Q: What does r2SCAN+rVV10 give for InGeTe3 in No. 162?
A: The distance to the next valence band is 0.00 eV.

Q: What does r2SCAN+rVV10 give for C17H17FO2 in No. 2?
A: The distance to the next valence band is 0.20 eV.

Task: estimate the r²SCAN result for NpRbCs2O5 in No. 71.
Answer: distance to the next valence band 0.06 eV

Task: estimate the r2SCAN+rVV10 result for C4HBr2NO2 in No. 14.
Answer: distance to the next valence band 0.00 eV

Task: estimate the r2SCAN+rVV10 result for HoSmTl2S4 in No. 10.
Answer: distance to the next valence band 0.76 eV

Task: estimate the r²SCAN result for BaGa2O4 (barium gallate) in No. 40.
Answer: distance to the next valence band 0.00 eV

Task: estimate the r²SCAN result for ZrAg2TeO6 in No. 148.
Answer: distance to the next valence band 0.06 eV

Q: What does r2SCAN+rVV10 give for InCs2P in No. 38?
A: The distance to the next valence band is 0.85 eV.

Task: estimate the r2SCAN+rVV10 result for PaSr2Cs3S6 in No. 12.
Answer: distance to the next valence band 0.03 eV

Q: What does r2SCAN+rVV10 give for C6H10BF4N3O2 in No. 4?
A: The distance to the next valence band is 0.10 eV.

Task: estimate the r2SCAN+rVV10 result for C9H7Br2NO2 in No. 9.
Answer: distance to the next valence band 0.00 eV

Q: What does r²SCAN give for Ag2CaP4O12 in No. 125?
A: The distance to the next valence band is 0.05 eV.

Task: estimate the r²SCAN result for HfKS2F in No. 11.
Answer: distance to the next valence band 0.09 eV

Task: estimate the r2SCAN+rVV10 result for SmO2H2Br in No. 11.
Answer: distance to the next valence band 0.05 eV

Task: estimate the r²SCAN result for Ag8Ba2Se7 in No. 31.
Answer: distance to the next valence band 0.00 eV

Task: estimate the r2SCAN+rVV10 result for 6R-plumbous iodide.
Answer: distance to the next valence band 0.69 eV

Q: What does r²SCAN give for Ti3Au4Sn4 in I-42m?
A: The distance to the next valence band is 0.22 eV.

Task: estimate the r2SCAN+rVV10 result for Sr5Na2Cl12 in No. 12.
Answer: distance to the next valence band 0.02 eV

Task: estimate the r²SCAN result for Ir2ZnS4 in No. 227.
Answer: distance to the next valence band 0.00 eV

Q: What does r²SCAN give for ZrLiCsS3 in No. 63?
A: The distance to the next valence band is 0.00 eV.

Task: estimate the r2SCAN+rVV10 result for Sn2Se3 (tin sesquiselenide) in No. 9.
Answer: distance to the next valence band 0.72 eV

Task: estimate the r2SCAN+rVV10 result for BaRbAs in No. 62.
Answer: distance to the next valence band 0.00 eV

Q: What does r2SCAN+rVV10 give for C12H18N2Zn in No. 2?
A: The distance to the next valence band is 0.06 eV.

Task: estimate the r2SCAN+U result for CoBO3 in No. 167.
Answer: distance to the next valence band 0.25 eV

Task: estimate the r²SCAN result for AgMgAcP2 in No. 156.
Answer: distance to the next valence band 0.00 eV

Q: What does r²SCAN give for ReAcK2N4 in No. 82?
A: The distance to the next valence band is 0.00 eV.

Q: What does r2SCAN+rVV10 give for C14H14N2O4 in No. 2?
A: The distance to the next valence band is 0.10 eV.

Q: What does r²SCAN give for Cr2AgRb3O8 in No. 164?
A: The distance to the next valence band is 0.00 eV.

Q: What does r²SCAN give for InAgF4 in No. 15?
A: The distance to the next valence band is 0.00 eV.

Q: What does r²SCAN give for MgSr2N2 in No. 72?
A: The distance to the next valence band is 0.51 eV.

Q: What does r2SCAN+rVV10 give for Sn3CaCs4Br12 in No. 229?
A: The distance to the next valence band is 1.45 eV.

Task: estimate the r2SCAN+rVV10 result for Sr2IBr3 in R-3m.
Answer: distance to the next valence band 0.19 eV